Computed values

formula  space group  experimental value  theory  result
Sb2Se2S  R-3m  -  HSE06+D3  density 5.87 g/cm³; decomposition energy (negative if stable) 29 meV per atom
magnesium titanium nitride (MgTiN2)  R-3m  -  r2SCAN meta-GGA  density 4.26 g/cm³; decomposition energy (negative if stable) -119 meV per atom; E_coh 5.56 eV per atom
CsCl-type RuSi  Pm-3m  density 8.5 g/cm³ (β, B2)  r2SCAN meta-GGA  density 8.67 g/cm³; decomposition energy (negative if stable) 10 meV per atom; E_coh 6.13 eV per atom; density of states at the Fermi level 0.12 per eV per atom
copper magnesium vanadium oxide (CuMgVO4)  Cmcm  -  r2SCAN meta-GGA  density 4.39 g/cm³; decomposition energy (negative if stable) 19 meV per atom; E_coh 5.37 eV per atom
Ho2SCl2  R-3m  -  vdW-DF3-opt2  density 6.25 g/cm³; decomposition energy (negative if stable) -24 meV per atom; density of states at the Fermi level 0.33 per eV per atom
Al2Si2O7  C2/c  Al2Si2O7 (metakaolinite): density 2.6 g/cm³ (298 K)  r²SCAN+rVV10  density 3.22 g/cm³; decomposition energy (negative if stable) 13 meV per atom; E_coh 6.56 eV per atom
Y2Si2O7  P21/m  Y2Si2O7 (keiviite, monoclinic, thortveitite group, C2/m): density 4.05 g/cm³  r2SCAN meta-GGA  density 4.06 g/cm³; decomposition energy (negative if stable) 6 meV per atom; E_coh 6.91 eV per atom
magnesium zinc phosphide (MgZn2P2)  P-3m1  -  r²SCAN+rVV10  density 4.21 g/cm³; decomposition energy (negative if stable) -36 meV per atom; E_coh 2.94 eV per atom